TaW2B4 (space group Immm), neutral interstitial H atom, 35-atom supercell, referenced to the pure elements by PET-OMat-S (machine-learned potential) => formation enthalpy 1.66 eV
B7N4P3 (space group Cm), isolated sheet, layer number N = 1 by PBEsol+D3 => electron affinity 3.11 eV
(11-20)-oriented Co6Pd surface (space group R-3m), slab thickness = 3.8 Å by PET-OMat-S (machine-learned potential) => specific surface energy 2.19 J m-2
Ru4Co (space group R-3m) by DFT (PBEsol) => net magnetization 0.24 Bohr magnetons per atom
(100)-oriented Cd2SeTe surface (space group P4/nmm), slab thickness = 4.2 Å by r2SCAN meta-GGA => mean nearest-neighbor separation 2.687 Å, film thickness measured between the outermost atomic centers 2.812 Å, shortest interatomic distance d_min 2.604 Å
Cd6Zn2Se5Te3 (space group P3m1), Sb replacing Se (site 2 of 5), 1 of 15 replaced by r2SCAN meta-GGA => length of lattice vector a 4.362 Å, unit-cell parameter c 28.93 Å, doped-site bond distance d_avg, averaged over the 4 nearest neighbours 2.744 Å, change in cell volume per atom 0.763 %
FeCoNi (space group Pnma) by HSE06 hybrid DFT (remark: doubtful: it includes the strain energy of another functional's geometry) => formation energy -0.01 eV atom⁻¹
Zr3TaN2 (space group Cmcm) by HSE06 hybrid DFT => calculated bandgap energy 0.00 eV
Cu2ZnSnSe4 (space group I-42m), B substituting for Sn, 1 in 4 by MACE-MPA-0 (machine-learned potential) => energy of substitution 1.41 eV
Ti2V2GeSi (space group P4mm) by HSE12s => DOS within ~0.4 eV of EF 0.447 states/eV per atom
CuInSn (space group R-3m), neutral Cu vacancy, 24-atom cell by OFR2 => DOS within ~0.4 eV of EF 0.400 states/eV per atom
(100)-oriented Ti2Fe surface (space group I4/mmm), slab thickness = 8.9 Å by DFT (PBEsol) => calculated bandgap energy 0.00 eV
TiTaFeCo (space group F-43m), neutral Ta vacancy, 32-site supercell by optB88-vdW => DOS within ~0.4 eV of EF 0.892 states/eV per atom, spin polarization around the Fermi energy 27.64 %, maximum atom-resolved spin moment 1.007 μB
(110)-oriented VCo8 surface (space group I4/mmm), slab thickness = 10.4 Å by PBEsol+DMFT => long-time d-shell moment in the paramagnet (maximum over sites) 0.952 μB, max. instantaneous d moment 1.860 μB, QP mass enhancement 2.310
Sr2Rh4Sn3Sb (space group P-4m2), neutral Rh vacancy (site 1 of 3), 30-site supercell by r2SCAN meta-GGA => DOS within ~0.4 eV of EF 0.510 states/eV per atom
c-Zr3N4, In replacing Zr, 1 of 12 replaced by WC => calculated width of the largest electronic gap close to EF 0.974 eV, calculated energy separation between the highest filled and lowest empty states 0.000 eV [observed: undoped Zr3N4 (cubic Th3P4 type, I-43d): band gap 1.6 eV (direct; spectroscopy combined with theory, soft X-ray spectroscopy)]